formula & space group & case & theory & remark & result \\
\hline
pre-reactive complex for the silylation reaction InCl$_{3}$ + SiH$_{2}$Cl$_{2}$ → In(SiHCl$_{2}$)Cl$_{2}$ + HCl in the gas phase & - & singlet & PBE0-D3(BJ)//ωB97X-D3(BJ) & not checked against measurements & enthalpy minus the summed enthalpies of the isolated reactants, all at 298 K -35.5 kJ/mol \\
monoclinic (P21/c) Hf0.5Zr0.5O2 with La on 12.5% of the cation sites, Ti on 6.25% of the cation sites and compensating vacancies on 3.12% of the O sites & - & stress-free, one quasi-random Hf13Zr13La4Ti2O62 cell & r2SCAN+rVV10 & - & Ti effective coordination number 5.3; mean interatomic distance from Ti to its bonded neighbors 1.969 angstrom; O effective coordination number 3.2; mean interatomic distance from O to its bonded neighbors 2.129 angstrom \\
intermediate of the gas-phase ligand exchange Pt(MeCp)(CH3)3 + Al(CH3)2Cl → Pt(MeCp)(CH3)2Cl + Al(CH3)3 & - & singlet, with both the old and the new bonds & r2SCAN-D4//ωB97X-D3(BJ) & not checked against measurements & enthalpy minus the summed enthalpies of the isolated reactants, all at 298 K 24.7 kJ/mol \\
In$_{3}$Pt$_{2}$ & P$\bar{3}$m1, trigonal & r2SCAN structure & r2SCAN + Boltzmann transport with a constant mean free path & this method missed its lab check & ordinary Hall coefficient for B ∥ a and ω$_{cτ}$ ≪ 1 at 295 K (R$_{H}$ < 0 for electrons) 4.58 ×10⁻¹⁰ m³/C; ordinary part of the weak-field Hall coefficient at 295 K for H//c (R$_{H}$ < 0 if electron-like) 4.92 ×10⁻¹⁰ m³/C; orientation-averaged normal Hall coefficient at 295 K (low field, negative for n-type conduction) 4.69 ×10⁻¹⁰ m³/C \\
Sc5Si3 & P63/mcm & r2SCAN structure & HSE06 + Boltzmann transport with a constant relaxation time & the same calculation in r2SCAN missed its lab check on Hall coefficients for a constant mean free path & ordinary Hall coefficient for B ∥ a and ω$_{cτ}$ ≪ 1 at 295 K (R$_{H}$ < 0 for electrons) -3.59 ×10⁻¹⁰ m³/C; ordinary part of the weak-field Hall coefficient at 295 K for H//c (R$_{H}$ < 0 if electron-like) -4.77 ×10⁻¹⁰ m³/C; orientation-averaged normal Hall coefficient at 295 K (low field, negative for n-type conduction) -3.98 ×10⁻¹⁰ m³/C \\
N substitutional at the O site of freestanding single-layer BiOCl & - & - & dielectric-dependent range-separated hybrid r2SCAN & a further charge may be stable & thermodynamically stable charge state with the Fermi level at mid-gap -1 e; most positive stable charge state 2 e; lowest accessible stable charge state q -1 e \\
the gas-phase ion-pair formation e⁻ + SiMe2(SH) → SiMe(SH)⁺ + CH3⁻ + e⁻ & - & - & PBE0-D3(BJ)//ωB97X-D3(BJ) & not checked against measurements & reaction threshold energy from thermochemistry at 0 K 10.48 eV \\
AlH2(CH3) adsorbed on Al-terminated γ-TiAl(110) & - & - & rev-vdW-DF2 & - & d$_{max}$(Al-H) within the adsorbate 1.93 angstrom \\
an extra Ru atom in hydrogenated amorphous silicon carbonitride (SiCN:H) with 21% H & - & charge 0, mean over cells' lowest sites & HSE06 on r2SCAN geometries & not checked against measurements; the glass is a bond-switching model; the guest binds to a flaw of the glass in some cells; the glass settled further in some cells & solution energy (atomic Ru reference) -5.59 eV \\
the gas-phase dissociation MoMe(CO)3 → MoMe(CO)2 + CO & - & - & PBE0-D3(BJ)//ωB97X-D3(BJ) & not checked against measurements & dissociation energy at 0 K 1.84 eV \\
appearance of Br⁺ from gaseous AsO$_{2}$Br under electron impact (co-products: AsO$_{2}$ + 2 e⁻) & - & - & ωB97M-V//ωB97X-D3(BJ) & not checked against measurements & reaction threshold energy from thermochemistry at 0 K 13.69 eV \\
short-circuited NbN(111)/GaN(0001)/NbN(111) capacitor with a wurtzite film and N-terminated electrodes & - & 8 cation planes thick, rock-salt NbN strained to fit the film, abrupt single-domain model & PBEsol on r2SCAN+rVV10 geometries & the same calculation in r2SCAN+rVV10 missed its lab check; includes any change in the interface's bonding & n-type Schottky barrier for P away from the electrode relative to P toward it 0.35 eV \\
gas-phase dissociative electron attachment e⁻ + GeEt3Cl → GeEt3⁻ + Cl & - & - & r2SCAN-D4//ωB97X-D3(BJ) & not checked against measurements & reaction threshold energy from thermochemistry at 0 K 3.23 eV \\
amorphous In-Ga-Zn oxide (In:Ga:Zn = 1:3:2) & - & O atom (neighbours Ga at 1.84 Å (which has 4 O), Ga at 1.84 Å (4 O), Zn at 2.00 Å (4 O)), defect-free, quenched sample 1, rearranged to a lower form, 1 eV broadening, energy scale calibrated to ZnO's measured peak & r2SCAN with a full core hole & not checked against measurements; a learned potential made the glass & O K-edge XANES peak height (absolute cross section, peak 1 of 2) 1.14 Mb; maximum cross-section σ$_{max}$ of O K-edge absorption peak 2 of 2 1.24 Mb \\
a-Si$_{3}$N$_{4}$ with 4.3 NH$_{2}$/nm² and 4.3 NH/nm² & - & reaction [C2H2N3]* + HfCp(NMe2)3 → NMe2* + [C2H2N3]Hf(C5H5)(NMe2)2 (HfCp(NMe2)3 = (cyclopentadienyl)tris(dimethylamido)hafnium) at a full inhibitor layer of 1,2,4-triazole (bound by triazole + NH2* → C2H2N3* + NH3; 3.4 per nm²), 1.16 nm² cell & r2SCAN+rVV10 & not checked against measurements; from a constrained structure, not a true saddle; its edge-sharing tetrahedra may be unusually reactive; one patch of a glass that a learned potential made; the slab has a lower form & transition-state energy relative to the separated reactants 0.24 eV; energy barrier with respect to the adsorbed state 1.10 eV \\
gas-phase DI channel e⁻ + SnFBr$_{3}$ → 2e⁻ + SnBr$_{3}$⁺ + F & - & - & PBE0-D3(BJ)//ωB97X-D3(BJ) & not checked against measurements & reaction threshold energy from thermochemistry at 0 K 12.61 eV \\
near-interface N dangling bond back-bonded to two Si for Si$_{3}$N$_{4}$ on polar Al$_{0.25}$Ga$_{0.75}$N faces & - & 3.3 Å into the amorphous Si3N4 from interface 1, the metal face, (0001), of Al0.25Ga0.75N against Si3N4 & r²SCAN & one site in one model; shallow levels aren't counted; the defect moves or rebonds away from this site & q(E$_{F}$ = E$_{VBM}$), Al$_{0.25}$Ga$_{0.75}$N 0.00 e; equilibrium charge state with E$_{F}$ at the conduction band edge of Al$_{0.25}$Ga$_{0.75}$N -1 e \\
α-cristobalite SiO$_{2}$(101) surface with 4.9 single silanol groups per nm² & - & band of the Si-O stretch of OH bonded to Ga and Si (mixed with the motion of the slab's own bonds; one mode per cell) at the reacting site after the step O-H* + GaMe3 → O-GaMe2* + CH4, 1.6 nm² cell & GGA-PBEsol & the product may have lower forms & mean length of the bonds involved in the stretch 1.670 angstrom \\
Cu$_{6}$TlS$_{4}$ & I4/mmm, tetragonal & r2SCAN structure & LAK & - & mean Fermi velocity v$_{F}$ 2.42 ×10⁵ m/s \\
C-type Y$_{2}$O$_{3}$ & - & H–H complex (H$_{i}$–H$_{i}$), charge 0, atom: O with 1 H at 0.99 Å, 4 Y at 2.36 to 2.64 Å and 1 O at 2.79 Å, 1.0 Å from the defect & r²SCAN & - & O Bader charge q (ground state) -1.45 e; change in O Bader charge relative to the perfect crystal 0.02 e \\
H⁺ release from aqueous [VO(OH)(H$_{2}$O)$_{4}$]⁺ with elimination of H$_{2}$O to form dissolved [VO(OH)$_{2}$(H$_{2}$O)$_{2}$] & - & - & ωB97M-V/C-PCM//B3LYP-D4 with no outer waters and a literature proton hydration energy & the same calculation in ωB97M-V/SMD missed its lab check & dissociation constant (pKa, 25 °C) -0.6 \\
few-layer MoSe$_{2}$ (N = 4, stacking order AbA BcB AbA BcB) & - & sites lettered from the bottom, anions in capitals, doped by two symmetric gates, carriers at 300 K, atoms held fixed, steps are vacuum above minus below, each extrapolated to the plane midway between the outermost atoms & rev-vdW-DF2 & the same calculation in r2SCAN+rVV10 missed its lab check & electrostatic potential step at p = 3×10¹³ cm⁻² -51.5 mV; electrostatic potential step at p = 1×10¹³ cm⁻² -60.9 mV; electrostatic potential step at p = 0.3×10¹³ cm⁻² -58.1 mV; electrostatic potential difference across the undoped stack -55.0 mV; potential step at an n-type carrier density of 0.3×10¹³ cm⁻² -55.6 mV; potential step at an n-type carrier density of 1×10¹³ cm⁻² -53.3 mV \\
TiSi2 & Fddd & free-standing 0.5 nm thick (111) film, with a the shortest axis and c the longest, 8 atomic layers, both faces Si-terminated and cut 0.28 Å above the next Si layer, 300 K, current along [10-1] & PBEsol on rescaled r2SCAN geometries & not checked against measurements; partly reconstructed from the ideal cut & ballistic conductance per unit width at E − E$_{F}$ = -0.2 eV 3.50 G₀/nm; ballistic conductance per unit width at E − E$_{F}$ = -0.1 eV 3.19 G₀/nm; ballistic conductance per unit width at E − E$_{F}$ = +0.1 eV 2.83 G₀/nm; ballistic conductance per unit width at E − E$_{F}$ = +0.2 eV 2.40 G₀/nm \\
O$_{2}$* dissociation to 2 O* on Rh(111) & - & - & optB88-vdW//rev-vdW-DF2 & the same calculation in rev-vdW-DF2 missed its lab check & activation barrier relative to the adsorbed reactant 0.08 eV; transition-state energy referenced to the vapour-phase reactant -1.66 eV \\
bare Ru(0001) & - & bis(acetylacetonato)dicarbonylruthenium adsorbed, 1.57 nm² cell, gas at 10 Pa & transition-state theory on optB88-vdW//r2SCAN+rVV10 & not checked against measurements; the adsorbed molecule has a nearly broken bond & log10(θ) at adsorption-desorption equilibrium for the intact molecule, 250 °C, reactions ignored 0.0 \\
wurtzite GaN(0001) slab between two CoAl(110) contacts held at equal potential & - & 8 cation planes thick, CsCl-type CoAl strained to fit the film, abrupt single-domain model, at the interface that the polarization points away from & r2SCAN+rVV10 & not checked against measurements & distance along the interface normal from the film's last cations to the 1st electrode layer 2.58 angstrom; rumpling of the electrode's first atomic plane 0.31 angstrom; Q$_{Bader}$/A of the electrode's nearer half 5.87 e/nm²; mean QTAIM charge of the outermost N atoms in the film -1.68 e; maximum N–cation rumpling at the film's termination (positive for N outward) 0.77 angstrom \\
wurtzite GaN with Lu replacing Ga at the 180° domain wall on (21$\bar{3}$0) & - & an IDB* with a kink every 2½ cells, whose step moves those kinks, charge 0, one defect per 87 Å² of wall & LDA on r2SCAN+rVV10 geometries & not checked against measurements & defect–domain-wall binding energy (positive = attractive) 0.113 eV; absolute domain-to-domain energy difference of the defect 0.000 eV \\
breaking of the silicon-silicon bond in SiH$_{2}$(OH)-SiF$_{3}$ (a molecular model of silicon) by the OH⁻ ion in water & - & 3 further explicit waters, etchant at 1 mol/L, an alternative to the lowest path found, direct path with no adduct & ωB97M-V/C-PCM//B3LYP-D4 & this method missed its lab check & Δ‡G at 25 °C (greatest increase from the reactants or any preceding local minimum) 52.8 kJ/mol \\
Si & - & vanadium substitutional & DD-RSH-CAM & - & V–Si nearest-neighbour bond length for charge +1 2.52 angstrom; off-centre displacement of the V atom at charge +1 0.23 angstrom; V–Si nearest-neighbour bond length for charge 0 2.48 angstrom; off-centre displacement of the V atom at charge 0 0.32 angstrom; V–Si nearest-neighbour bond length for charge -1 2.43 angstrom; off-centre displacement of the V atom at charge -1 0.13 angstrom \\
the gas-phase reaction BCl2(NEtMe) → BHCl2 + MeN=CHMe & - & - & transition-state theory on ωB97M(2)//PBE0-D3(BJ) & not checked against measurements & log10 k$_{uni}$ (s⁻¹) in the high-pressure limit at 200 °C -14.6; log10 k$_{uni}$ (s⁻¹) in the high-pressure limit at 300 °C -9.8; log10 k$_{uni}$ (s⁻¹) in the high-pressure limit at 400 °C -6.3 \\
the 180° domain wall on (31-40) in wurtzite AlN & - & an IDB* with a kink every 3½ cells, whose step moves those kinks, at +5% biaxial strain across the polar axis & r2SCAN+rVV10 & this method missed its lab check & expansion normal to the domain wall 4 pm \\
CrB-type NbB & - & (101) top surface, current along [10-1], single crystal with fully diffuse surfaces & r2SCAN + a Boltzmann size-effect model & not checked against measurements; its bulk resistivity comes from a calculation that missed its lab check & electrical resistivity at T = 295 K for a square cross-section interconnect line with 5 nm width 40.8 uOhm cm; electrical resistivity at T = 295 K for a square cross-section interconnect line with 10 nm width 25.8 uOhm cm; electrical resistivity at T = 295 K for a square cross-section interconnect line with 20 nm width 18.0 uOhm cm \\